Computed values

an O vacancy near the Al2O3/As-terminated In0.5Ga0.5As(001) interface (3.6 Å into the amorphous Al2O3 from interface 2, the lower As-terminated (001) face of In0.5Ga0.5As against Al2O3, at a site bonded to 3 Al) was studied in TASK (remark: one site in one model; one charge is only metastable; the glass itself may hold the carrier; includes a wider rearrangement of the stack; a lower structure may be missing; the same calculation in HSE06 missed its lab check), where its ε(+2/+1) − E_VBM, In0.5Ga0.5As equals 1.63 eV.